At the Boltzmann equation in the hybrid HSE06 level, CuAu-ordered GaAlAs2 (P-4m2) (temperature: 100) shows a mean lattice thermal conductivity at 100 K by the Boltzmann equation in HSE06 of 190.34 W/(m K), a lattice thermal conductivity in its worst direction at 100 K by the Boltzmann equation in HSE06 of 176.31 W/(m K), a ratio of the best direction's lattice thermal conductivity to the worst's at 100 K by the Boltzmann equation in HSE06 of 1.12 and a mean width of the phonons, as a share of their frequency, at 100 K by the Boltzmann equation in HSE06 of 0.07 %.